Calculated properties

compound & symmetry & case & functional & V/N [Å^3/atom] \\
\hline
LaMnGe & No. 129 & - & TM & 20.7 \\
InAl2PAs2 & Imm2 & at 4 GPa & GFN1-xTB (tight binding) & 21.6 \\